RuSb2O6 [#136] | r2SCAN meta-GGA | calculated E_g 0.00 eV
Sc2Te2Se [#60] | r2SCAN+rVV10 | average volume per atom 27.5 A^3/atom
Y2HfSi [#127] | r2SCAN meta-GGA | E_f -0.45 eV/atom
CuHfF2 [P2/c] | r2SCAN meta-GGA | D_calc 9.06 g/cm3 | energy above the convex hull of competing phases 114 meV atom⁻¹ | cohesive energy E_c 5.50 eV/atom | Fermi-level density of states 0.14 per eV per atom